Simulation summary

Calculations on the gas-phase dissociative ionization e⁻ + Hf(NH2)2 → Hf(NH2) + NH2⁺ + 2 e⁻ with PBE0-D3(BJ)//ωB97X-D3(BJ) (remark: not checked against measurements; the spin-orbit correction may lower a closed shell slightly too much) yield a 0 K thermochemical threshold energy of 15.44 eV.
Calculations on interstitial carbon (C_i) in 4H-silicon carbide (4H polytype, charge +1, spin 1/2, about C1 symmetry, nucleus: Si with 4 C at 1.83 to 1.87 Å, 1.83 Å from the atom with the most spin) with r2SCAN on HSE06 geometries yield an integrated spin magnetization in the atom's Voronoi volume of 0.013 electrons.
With optB88-vdW on rev-vdW-DF2 geometries, we obtain for an ordered monolayer of the thiol C12H23F3S (R-SH → RS* + H*, R = 12,12,12-trifluorododecyl, H* on a surface anion) on pristine m-HfO2(001) (1-molecule cell, 3.79 molecules/nm²) (remark: this kind of calculation missed its lab check; such changes were mostly too negative) a work function shift relative to the uncoated surface, from the vacuum potential step in the absence of band bending of 1.38 eV.
With r2SCAN+rVV10, we obtain for the reaction Ta-O + HF → Ta-F + H-O of one molecule with one Ta-O bond in vitreous Ta2O5 (site-averaged over 3 representative bonds) (remark: this method missed its lab check on reaction energies; a learned potential made the glass; the search is unsure in glasses with a metal; many such bonds gave no path; at some sites the attacked bond doesn't fully break) a product-state energy with the free molecule plus empty glass as the zero of energy (negative = more stable) of 0.23 eV.
With RPBE//r2SCAN+rVV10, we obtain for the reaction AlH2* + F* + H2(g) → AlH3* + HF(g) at a top Al atom (originally bonded to 4 F and 2 O) on amorphous form of AlOF (reconstructed surface, 1.39 nm² cell) (remark: not checked against measurements; a state may be metastable; one site of one small amorphous model) a ΔE of ligand uptake of 2.85 eV.
With LAK on r2SCAN geometries, we obtain for Tl-substituted SiGe (F-43m, Si-site dopant fraction 6.25%, dopant concentration 1.5×10²¹ cm⁻³) (periodically doped ordered alloy, neutral impurities, r2SCAN cell parameters from before doping, excluding SOC) (remark: not checked against measurements) an impurity scattering potential for holes (rms matrix element times cell volume) at q = 0.80 Å⁻¹ and 0.36 eV from the valence band edge of 180 eV Å³.
Calculations on the product complex of the gas-phase ligand exchange RhCl3 + BH3 → RhHCl2 + BH2Cl (singlet) with ωB97X-D3(BJ) yield a rhodium–boron interatomic distance for the additional bond joining the reactants of 1.90 angstrom, a Mayer bond order of the extra rhodium–boron bond connecting the two reactant fragments of 0.88, a rhodium–hydrogen interatomic distance for the additional bond joining the reactants of 1.78 angstrom, a Mayer bond order of the extra rhodium–hydrogen bond connecting the two reactant fragments of 0.27 and a net charge of the first reactant fragment from Hirshfeld population analysis of -0.11 e.
Calculations on an ordered monolayer of the phosphonic acid C10H6F17O3P (R-PO(OH)2 → RPO3* + H2, R = 1H,1H,2H,2H-perfluorodecyl) on clean Cu(100) (1-molecule cell, 3.16 molecules/nm²) with r2SCAN+rVV10 on rev-vdW-DF2 geometries (remark: this kind of calculation missed its lab check; such changes were mostly too negative) yield a Φ_coated − Φ_uncoated of 1.70 eV.